DFT results

formula  space group  functional  workfunction [eV]
Ag8 Rh1 (100)  I4/mmm, No. 139  r2SCAN  4.3
C2 N1 Ti3 (010)  Immm, No. 71  r2SCAN  3.7